Simulation summary

SevenNet-l3i5 (machine-learned potential) run on Ta2NbPO2 (Pm, monoclinic) (remark: doubtful: it relaxed to a cell whose proportions differ from the given one's by over 8%; without LO-TO splitting) finished: highest optical phonon frequency at Γ = 557 cm-1
SevenNet-0 (machine-learned potential) run on Re2FeB2 (P4/mbm, tetragonal) (remark: doubtful: it relaxed to a cell whose proportions differ from the given one's by over 8%; without LO-TO splitting) finished: highest optical phonon frequency at Γ = 693 cm-1
PET-MAD-S 1.6 (machine-learned potential) run on AlB4N5 (R3m, rhombohedral) (remark: without LO-TO splitting) finished: highest optical phonon frequency at Γ = 1244 cm-1
Stillinger-Weber (force field) run on Zn3S2Te (P3m1) (remark: without LO-TO splitting) finished: highest optical phonon frequency at Γ = 445 cm-1